{"formula": "LuCrRh₆", "sg": "P4/mmm", "xc": "SCAN", "remark": "doubtful: it includes the strain energy of another functional's geometry", "formation energy [eV per atom]": -0.35}
{"formula": "GdSn", "sg": "Pm3̄m", "case": "keeping the LaSn lattice", "xc": "r2SCAN", "magnetic moment [μB per atom]": 3.75}
{"formula": "Mg₂HgS₂Te", "sg": "Cmc2₁", "xc": "PBEsol", "electron effective mass [electron masses]": 0.18}
{"formula": "KTlBiH", "sg": "P3m1", "xc": "LDA", "elastic constant C33 [GPa]": 18.13, "elastic constant C44 [GPa]": 13.13, "Poisson's ratio (Hill average)": 0.256, "longitudinal speed of sound in a polycrystal [km/s]": 2.371, "transverse speed of sound in a polycrystal [km/s]": 1.358, "elastic Debye temperature [K]": 149.4}
{"formula": "YAu₄Ag₂", "sg": "I4/mmm", "xc": "PET-MAD-S 1.6 (machine-learned potential)", "remark": "without LO-TO splitting", "highest zone-center phonon [cm⁻¹]": 216}
{"formula": "Ag₃CuSe₂", "sg": "R32", "case": "(112̄0)-plane biaxial strain: -1.5%, cell clamped out of plane", "xc": "BEEF-vdW", "calculated band gap [eV]": 0.00}
{"formula": "C8H6Se2", "sg": "P21/c", "case": "at 3 GPa", "xc": "rVV10", "volume [Å³ per atom]": 10.5}
{"formula": "ScBr2I", "sg": "C2/m", "case": "+1.2% biaxial strain in the (001) plane", "xc": "HSE06+D3", "calculated band gap [eV]": 3.70}
{"formula": "CaTiIrAl", "sg": "F4̄3m", "xc": "LDA", "lowest optical phonon at the zone centre (negative if imaginary) [cm⁻¹]": 158.9}
{"formula": "C₅H₁₃Cl₃N₂Mg", "sg": "P2₁", "xc": "HSE06+D3", "electron effective mass [electron masses]": 1.08}
{"formula": "KNbO3", "sg": "Pm-3m", "case": "at 8 GPa", "xc": "PBEsol", "electron effective mass [electron masses]": 0.37}
{"formula": "InAs", "sg": "P-6m2", "xc": "AM05", "density of states within about 0.2 eV of the Fermi level [states/eV per atom]": 0.529}